Simulation summary

Calculations on Mg$_{6}$GeTe$_{8}$ (Imm2, No. 44) with r2SCAN+rVV10 yield an enthalpy of formation of -0.74 eV atom⁻¹. With r2SCAN, we obtain for NiCo$_{2}$Nb$_{2}$TiSi$_{3}$ (P3m1, No. 156) an enthalpy of formation of -0.69 eV atom⁻¹. With r2SCAN, we obtain for Lu3ScO6 (R-3) an enthalpy of formation of -3.81 eV atom⁻¹. With HSEsol, we obtain for Ag$_{2}$BaSiTe$_{4}$ (I$\bar{4}$2m, No. 121) an enthalpy of formation of -0.64 eV atom⁻¹. Calculations on Ti$_{12}$Li$_{8}$B$_{32}$F (R3m, No. 160) with r2SCAN yield an enthalpy of formation of -0.93 eV atom⁻¹. Calculations on NaC$_{7}$Bi$_{3}$ (P6/m, No. 175) with r2SCAN+rVV10 yield an enthalpy of formation of -0.02 eV atom⁻¹. Calculations on P$_{15}$S$_{2}$ (Pc, No. 7) with r2SCAN+D4 yield an enthalpy of formation of -0.01 eV atom⁻¹. With r2SCAN, we obtain for Ca$_{7}$Zn$_{8}$OsC$_{16}$O$_{48}$ (R$\bar{3}$, No. 148) an enthalpy of formation of -1.89 eV atom⁻¹. Calculations on Ir$_{6}$Y$_{2}$Si (Fm$\bar{3}$m, No. 225) with r2SCAN yield an enthalpy of formation of -0.67 eV atom⁻¹. Calculations on Na3LaO3 (R-3) with r2SCAN+rVV10 yield an enthalpy of formation of -2.21 eV atom⁻¹. With r2SCAN+rVV10, we obtain for Ge$_{3}$Se$_{4}$S (C2/m, No. 12) an enthalpy of formation of -0.17 eV atom⁻¹. Calculations on MgSiTeO$_{6}$ (P312, No. 149) with r2SCAN yield an enthalpy of formation of -2.14 eV atom⁻¹. Calculations on WTi$_{7}$C$_{8}$ (P6$_{3}$/mmc, No. 194) with r2SCAN yield an enthalpy of formation of -0.89 eV atom⁻¹. With r2SCAN, we obtain for Al$_{2}$BeGe$_{2}$O$_{8}$ (I4$_{1}$/acd, No. 142) an enthalpy of formation of -2.56 eV atom⁻¹. With r2SCAN, we obtain for TcLi$_{48}$O$_{22}$N (Pm, No. 6) an enthalpy of formation of -1.65 eV atom⁻¹. Calculations on Na$_{2}$GeO$_{3}$ (sodium germanate) (Cc, No. 9) with r2SCAN yield an enthalpy of formation of -1.90 eV atom⁻¹. Calculations on ScCo4Bi (F-43m) with r2SCAN yield an enthalpy of formation of 0.01 eV atom⁻¹. With r2SCAN+rVV10, we obtain for LaSr$_{4}$AsSe$_{4}$ (P4$_{2}$/m, No. 84) an enthalpy of formation of -2.26 eV atom⁻¹. Calculations on Mg$_{2}$GeO$_{4}$ (magnesium orthogermanate) (Imma, No. 74) with r2SCAN+rVV10 yield an enthalpy of formation of -2.62 eV atom⁻¹. Calculations on Hf$_{14}$Li$_{7}$N$_{18}$ (P$\bar{3}$1m, No. 162) with r2SCAN yield an enthalpy of formation of -1.67 eV atom⁻¹. With r2SCAN, we obtain for Al$_{2}$CdMgLi$_{2}$P$_{4}$ (I$\bar{4}$, No. 82) an enthalpy of formation of -0.69 eV atom⁻¹. With r2SCAN+D4, we obtain for Bi2Ge3Se6 (C2/m) an enthalpy of formation of -0.28 eV atom⁻¹. Calculations on Ga$_{3}$IrNi$_{2}$ (P$\bar{3}$m1, No. 164) with r2SCAN yield an enthalpy of formation of -0.35 eV atom⁻¹. With r2SCAN, we obtain for Pd$_{14}$MnLiS$_{16}$ (P1, No. 1) an enthalpy of formation of -0.52 eV atom⁻¹. Calculations on Mn$_{4}$Ca$_{3}$NaHSi$_{8}$O$_{23}$ (P1, No. 1) with r2SCAN+U yield an enthalpy of formation of -2.87 eV atom⁻¹. Calculations on HfMgLu$_{2}$Rb$_{4}$O$_{8}$ (Pmma, No. 51) with r2SCAN+rVV10 yield an enthalpy of formation of -2.87 eV atom⁻¹. With r2SCAN+rVV10, we obtain for InLi$_{3}$O$_{3}$ (R$\bar{3}$c, No. 167) an enthalpy of formation of -1.89 eV atom⁻¹. With r2SCAN, we obtain for Zr$_{2}$InSiS$_{2}$ (P$\bar{3}$m1, No. 164) an enthalpy of formation of -1.10 eV atom⁻¹. With r2SCAN+rVV10, we obtain for L21 GaTaFe$_{2}$ an enthalpy of formation of -0.17 eV atom⁻¹. With r2SCAN+rVV10, we obtain for K2Ta3Ru8In2Sn5 (P4/mmm) an enthalpy of formation of -0.33 eV atom⁻¹. Calculations on Pb$_{2}$Pd (I4/mcm, No. 140) with r2SCAN yield an enthalpy of formation of -0.22 eV atom⁻¹. Calculations on InCsB$_{2}$N$_{2}$ (R$\bar{3}$m, No. 166) with r2SCAN+rVV10 yield an enthalpy of formation of -0.99 eV atom⁻¹.